Calculated properties

At the HSE level, PbCl2-type barium bromide shows a computed band gap of 5.35 eV.

At the r²SCAN level, Cs2AsF5 (No. 8) shows a formation energy of -2.68 eV/atom.

At the r2SCAN+U level, Rb2MnV2O7 (No. 12) shows a formation energy of -2.37 eV/atom.

According to HSE, sodium selenoantimonate (No. 215) has a computed band gap of 1.91 eV.